DFT results

According to HSE06 hybrid DFT, ordered AmAs0.25P0.75 [Pm-3m, #221] (remark: doubtful: it includes the strain energy of another functional's geometry) has an E_mix (ref. AmP and AmAs, both Fm-3m) of 8.124 meV/atom.